Relaxed structures from a DFT study of the ligand transfer F* + Ga(NMe2)3 → NMe2* + GaF(NMe2)2, which hands NMe2 to a top Zr atom (originally bonded to 6 F) on β-ZrF4(-111)

They can include metastable forms and reference structures, such as a clean host or a free molecule. Learned potentials proposed many of the starting structures, and made any amorphous part.

A slab (C2F107H6NZr27), relaxed in r2SCAN+rVV10 with the first 40 atoms held:
143
Lattice="12.5928 0 0 -5.6259 14.2797 0 0 0 27.5" pbc="T T F"
F 6.562 5.092 6
F 6.148 13.282 6.017
F -0.37 8.184 6.238
F 1.135 10.67 6.421
F 6.27 8.835 6.526
F -0.159 4.394 6.559
F 0.443 13.901 6.705
F 3.51 0.959 6.776
F 0.489 1.557 6.794
F 4.364 11.042 6.801
F -3.847 11.376 6.829
F 8.179 2.036 6.931
F 2.119 6.652 6.933
F -2.265 6.295 7.135
F 5.268 2.695 7.272
Zr 12.093 0.12 7.498
Zr 0.02 9.569 7.461
F -1.667 10.677 7.642
F 10.385 1.208 7.726
Zr 5.885 4.556 7.659
F 4.163 5.598 7.713
Zr 5.387 9.849 7.846
Zr 4.942 0.502 7.925
Zr -1.109 5.087 8.024
F 9.955 3.728 8.215
F 3.912 8.376 8.154
F -2.123 13.208 8.306
F -4.617 13.315 8.34
F 6.993 10.913 8.529
F 7.528 3.866 8.616
F 1.436 8.527 8.563
Zr -3.421 11.593 8.655
F 5.202 13.104 8.728
Zr 8.681 2.07 8.759
F 0.542 6.084 8.799
Zr 2.582 6.747 8.757
F -1.248 8.412 8.835
F 6.688 1.378 8.873
F 6.454 6.139 8.859
F 0.396 10.797 9.154
F 6.275 8.59 9.333
F -0.268 3.613 9.354
F -3.404 9.607 9.406
F 8.812 0.096 9.468
F -0.177 0.935 9.48
F 4.404 10.835 9.537
F 0.058 13.412 9.458
F 4.056 1.554 9.585
F 5.009 3.985 9.568
F 2.641 4.79 9.682
F -1.962 6.078 9.754
F 4.333 6.814 10.074
F 8.293 7.27 10.139
F 10.35 2.166 10.156
F -1.76 11.547 10.17
F 2.154 12.14 10.18
F 1.738 2.476 10.344
Zr -2.413 7.994 10.42
Zr 4.08 12.697 10.388
F -4.264 12.047 10.618
Zr 6.248 7.137 10.72
F 7.934 2.635 10.81
Zr 3.61 3.166 10.765
F 1.872 7.258 10.811
Zr 0.138 11.923 10.83
Zr -0.318 2.315 10.945
F -0.477 7.896 11.142
F 5.965 12.755 11.115
F 6.793 5.162 11.232
F 0.81 9.953 11.439
F 5.66 8.983 11.604
F 5.584 2.812 11.656
F -0.875 4.276 11.682
F -2.521 9.367 11.841
F -0.484 13.8 11.841
F 0.288 0.479 11.88
F 3.763 14.079 11.899
F 4.015 11.323 11.995
F 9.219 4.314 12.129
F 3.506 4.622 12.148
F -2.533 6.715 12.13
F 3.442 1.727 12.214
F 3.136 8.933 12.187
F -3.096 13.629 12.322
F 5.045 6.668 12.426
F 7.469 7.387 12.41
F 10.851 1.962 12.485
Zr 7.286 3.615 12.491
Zr 1.084 8.195 12.487
F -0.999 11.434 12.524
F 1.447 12.152 12.488
Zr -5.031 12.771 12.519
F 0.878 2.801 12.596
F 6.307 11.138 13.115
F -3.749 11.188 13.1
F -0.115 6.528 13.179
Zr -1.75 5.145 13.315
Zr 4.739 9.731 13.266
F 8.175 2.01 13.414
F 2.339 6.722 13.403
Zr 4.121 0.05 13.527
F -0.7 8.907 13.56
F 5.583 13.545 13.589
F 5.539 4.23 13.665
F 7.779 5.178 13.849
Zr 9.954 0.745 13.884
F 1.617 9.693 13.927
Zr 4.068 5.727 14.037
Zr -2.088 10.401 14.003
F 9.127 8.757 14.121
F 5.14 1.527 14.203
F 6.475 8.893 14.228
F -4.706 13.281 14.319
F 2.923 13.504 14.281
F 10.096 3.703 14.387
F 2.759 3.996 14.42
F -0.112 4.352 14.397
F 4.106 8.197 14.368
F 0.282 13.405 14.368
Zr 7.796 7.232 14.501
F 3.67 10.976 14.496
Zr 1.624 11.799 14.546
F -2.11 12.646 14.482
F 2.551 1.122 14.566
F -0.564 1.563 14.62
F 9.805 6.367 14.628
Zr 1.152 2.665 14.734
F 5.898 6.441 14.842
F -0.213 10.99 14.937
F 9.671 1.13 15.703
F -2.55 10.372 15.827
F 3.594 5.906 15.853
F 7.907 7.43 16.364
F 1.919 11.954 16.397
N 1.029 2.874 16.701
H 3.139 2.863 16.799
H -1.059 2.92 16.895
C -0.165 3.038 17.509
C 2.271 3.005 17.451
H 2.356 3.999 17.901
H -0.184 4.029 17.975
H 2.321 2.249 18.241
H -0.195 2.286 18.305
